With DFT (r2SCAN), we obtain for N diffusion along the Σ9 (114)[1-10] symmetric tilt grain boundary in bcc W (remark: this method missed its lab check) an energy barrier for interstitial nitrogen migration parallel to [11̄0] of 0.94 eV and an energy barrier for interstitial nitrogen migration parallel to [221̄] of 2.99 eV.